crystal; symmetry; case; method; remark; unpaired electrons (charge 0); unpaired electrons (charge -1); unpaired electrons (charge -2)
Ba2CaPd3O6; Fmmm; point defect O_i; r2SCAN with HSE06 band edges; further charges may be stable; 2; 1; 0.00